Computed values

[r2SCAN molecular dynamics] bare Si(100), with buckled dimers (p(2×2)), one impact of a neutral 25 eV Br atom, incident along the normal, aimed at a point 0.1 Å from the highest Si atom, on a line that passes 0.10 Å from Si at the top and 1.82 Å from Si 1.4 Å below the top, slab at 0 K, depths below the host's highest atom, negative above it (remark: one trajectory, not a mean): depth z of the projectile 66.2 fs into the simulation = -0.20 angstrom, depth z of the projectile 102.8 fs into the simulation = 1.04 angstrom, depth z of the projectile 210.7 fs into the simulation = 1.85 angstrom, depth z of the projectile 314 fs into the simulation = 0.00 angstrom, depth z of the projectile 395 fs into the simulation = -0.91 angstrom
[r2SCAN molecular dynamics] self-standing graphene sheet, one impact of a neutral 25 eV F atom, 0° off-normal, 0 K slab, initial line of flight 1.10 and 1.11 Å from two C atoms of the top layer, depth z positive into the slab from the outermost host atom (remark: one trajectory, not a mean): depth z of the projectile 35.2 fs into the simulation = 0.15 angstrom, depth z of the projectile 46.2 fs into the simulation = 0.51 angstrom, depth z of the projectile 68.6 fs into the simulation = 1.70 angstrom, depth z of the projectile 77.2 fs into the simulation = 2.33 angstrom, depth z of the projectile 85.9 fs into the simulation = 2.94 angstrom, depth z of the projectile 104.3 fs into the simulation = 4.19 angstrom
[r2SCAN molecular dynamics] Ge(100)-(2×1), with one Cl on each dimer atom, one impact of a neutral 25 eV Ar atom, incident along the normal, on a line that passes 0.71 Å from Ge 2.6 Å below the top and 1.29 Å from Ge 4.0 Å below the top, slab at 0 K, depths below the host's highest atom, negative above it (remark: one trajectory, not a mean): depth z of the projectile 37.6 fs into the simulation = -0.96 angstrom, depth z of the projectile 43.7 fs into the simulation = -0.32 angstrom, depth z of the projectile 61.6 fs into the simulation = 1.13 angstrom, depth z of the projectile 120.4 fs into the simulation = -0.55 angstrom, depth z of the projectile 174.4 fs into the simulation = -2.60 angstrom, depth z of the projectile 228.4 fs into the simulation = -4.69 angstrom
[r2SCAN molecular dynamics] bare Cu(111) slab, one impact of a neutral 35 eV Ar atom, θ_i = 0° from the normal, aim point 0.1 Å off the center of the widest top-layer gap, impact parameter b = 1.36 Å (top Cu) and 1.47 Å (top Cu), T_slab = 0 K, depth = 0 at the topmost host atom, positive downward (remark: one trajectory, not a mean): depth z of the projectile 1 fs into the simulation = -3.72 angstrom, depth z of the projectile 6 fs into the simulation = -3.07 angstrom, depth z of the projectile 11 fs into the simulation = -2.42 angstrom, depth z of the projectile 16.1 fs into the simulation = -1.77 angstrom, depth z of the projectile 21.4 fs into the simulation = -1.13 angstrom, depth z of the projectile 26.3 fs into the simulation = -0.62 angstrom